DFT results

Formula & Symmetry & Method & Remark & Result \\
\hline
TaSbO$_{5}$ & I4mm & HSE06 & - & theoretical smallest direct gap 3.790 eV \\
cubic PbRbI$_{3}$ & Pm-3m & PET-OMat-S (machine-learned potential) & - & lowest optical phonon at the zone centre (negative if imaginary) -28.25 cm⁻¹ \\
InAg$_{5}$ & Pmm2 & MS2 & - & density of states within about 0.4 eV of the Fermi level 0.280 states/eV per atom \\
PtRuGeSi & Pm & PBEsol & doubtful & density of states within about 0.2 eV of the Fermi level 0.132 states/eV per atom \\